Computed values

- densified amorphous SiO2, one N2 molecule, at one cell's bottleneck, in a ring of 7 Si and 7 O atoms, centred 1.93 Å from the nearest atom of the undisturbed glass, closest contact N to O 2.45 Å: r²SCAN on r²SCAN+rVV10 geometries (remark: not checked against measurements; the glass is a bond-switching model) barrier to permeation (highest point of the easiest path through the glass, relative to the free gas) 2.35 eV, barrier to diffusion (highest point of the easiest path through the glass, relative to the lowest site) 2.07 eV
- organosilicate glass (SiCOH) with two methyl groups to three Si (modelled as Si27C18O45H54), one CO molecule, at one cell's bottleneck, centred 1.38 Å from the nearest atom of the undisturbed glass, closest contact O to H 2.39 Å: r²SCAN+rVV10 (remark: not checked against measurements; the glass is a bond-switching model; one of the path's saddles is unconfirmed, so the barrier may be too low) barrier to permeation (highest point of the easiest path through the glass, relative to the free gas) 0.20 eV, barrier to diffusion (highest point of the easiest path through the glass, relative to the lowest site) 0.48 eV, zero-point correction to the barrier to permeation 0.03 eV